HfTiNbIn in P4mm by HLE17 -> electronic density of states near the Fermi level (within about 0.2 eV) 1.034 states/eV per atom, mean Fermi velocity ⟨vF⟩ 3.087 10⁵ m/s
YAgAu2 in P4/mmm by r²SCAN -> electronic density of states near the Fermi level (within about 0.2 eV) 0.579 states/eV per atom, mean Fermi velocity ⟨vF⟩ 6.043 10⁵ m/s
VCo3 in Pm-3m by HSEsol -> electronic density of states near the Fermi level (within about 0.2 eV) 0.302 states/eV per atom, mean Fermi velocity ⟨vF⟩ 4.717 10⁵ m/s
HfWSe2Te2 in P3m1, on the lattice of VWSe2Te2 by HSE06 -> electronic density of states near the Fermi level (within about 0.2 eV) 0.265 states/eV per atom
In-Pd compound InPd in P6_3/mmc, on the lattice of InCu by r²SCAN-L -> electronic density of states near the Fermi level (within about 0.2 eV) 0.354 states/eV per atom, mean Fermi velocity ⟨vF⟩ 9.052 10⁵ m/s
MgLaCu2 in P63/mmc by HSE06 -> electronic density of states near the Fermi level (within about 0.2 eV) 0.629 states/eV per atom
Nb3C (niobium carbide) in Immm by SCAN+rVV10 -> electronic density of states near the Fermi level (within about 0.2 eV) 0.633 states/eV per atom, mean Fermi velocity ⟨vF⟩ 3.595 10⁵ m/s
AgCuZnGeTe4 in I-4 by r²SCAN+rVV10 -> electronic density of states near the Fermi level (within about 0.2 eV) 0.066 states/eV per atom
Sr-Sn compound SrSn2 in P-3m1 by LDA -> electronic density of states near the Fermi level (within about 0.2 eV) 0.113 states/eV per atom
In2Al2PSb3 in R3m, -3% biaxial strain in the (0001) plane, other dimensions held by LDA -> electronic density of states near the Fermi level (within about 0.2 eV) 0.077 states/eV per atom
A15 V3Sn, +0.5% biaxial strain in the (001) plane by MS1 -> electronic density of states near the Fermi level (within about 0.2 eV) 1.393 states/eV per atom, E(ε) − E(0) 0.705 meV/atom, average in-plane normal stress (+ tensile, − compressive) 1.795 GPa
Mg2IrAl3 in R-3m by M06-SX -> electronic density of states near the Fermi level (within about 0.2 eV) 0.185 states/eV per atom